Computed values

Zr2CP (P4/mmm) by DFT (PBEsol) → elastic stiffness constant C13 56.90 GPa, elastic stiffness constant C33 432.4 GPa, elastic stiffness constant C44 86.72 GPa, VRH Poisson's ratio 0.227, longitudinal sound speed in the polycrystalline material 7.471 km s⁻¹, transverse elastic wave velocity in the polycrystal 4.441 km s⁻¹
SnWO5 (I4mm) by r²SCAN+rVV10 → calculated direct band gap 2.885 eV
smithsonite (ZnCO3) (R-3c), at 15 GPa by r2SCAN meta-GGA → average electron effective mass 0.77 m₀
Ga2AlP3 (Cm) by GFN1-xTB (tight binding) → volume per atom 22.1 A^3/atom
BaFe2SnO6 (P4/mmm) by PET-OMat-S (machine-learned potential) → frequency of the lowest Γ-point optical mode (negative values denote imaginary frequencies) -144.9 1/cm
Zr2Pt3S2Se8 (P-3m1), under uniaxial strain of +3.6% in the [11-20] direction by PBE+D3(BJ) → volume per atom 21.7 A^3/atom
Sc2Fe2In (P4/mbm) by DFT (PBE) → maximum local spin moment 2.000 μB
beta-silicon nitride, -2.4% biaxial strain in (10-10), no Poisson relaxation by DFT (PBEsol) → ⟨dNN⟩ 1.709 angstrom, shortest Si–neighbor distance in the first coordination shell 1.707 angstrom, longest Si–neighbour distance in the first coordination sphere 1.723 angstrom
dolomite (CaMgC2O6) by DFT (PBEsol) → a 4.818 angstrom, lattice constant c 15.85 angstrom, mass per unit volume 2.882 g/cm^3, ⟨dNN⟩ 1.480 angstrom, shortest Ca–neighbor distance in the first coordination shell 2.369 angstrom, longest Ca–neighbour distance in the first coordination sphere 2.369 angstrom [measured: a = 4.808, c = 16.01 Å (dolomite, 299 K, X-ray diffraction), density = 2.87 g/cm³ (dolomite, from specific gravity)]
rock salt hafnium nitride by DFT (PBE) → near-Fermi-level density of states (DOS, window half-width ≈ 0.2 eV) 0.316 states/eV per atom, mean magnitude of the group velocity on the Fermi surface 10.54 10⁵ m/s
CaMnCo10 (P6/mmm) by DFT (PBE) → volume per atom 13.3 A^3/atom
AuCu3Sn4 (Pmma), (001) plane strained biaxially by -1% by r2SCAN meta-GGA → volume per atom 19.7 A^3/atom
Zn6S4SeTe (P3m1) by DFT (PBEsol) → a 3.901 angstrom, lattice constant c 19.18 angstrom, mass per unit volume 4.777 g/cm^3, ⟨dNN⟩ 2.350 angstrom
HScO2 (Pa-3) by LAK → calculated direct band gap 4.666 eV
TaGe (F-43m) by MACE-MPA-0 (machine-learned potential) (remark: without LO-TO splitting) → highest-frequency Γ mode without LO–TO splitting 185 1/cm
PtCoAl4 (P4/mmm) by DFT-LDA (remark: without LO-TO splitting) → highest-frequency Γ mode without LO–TO splitting 426 1/cm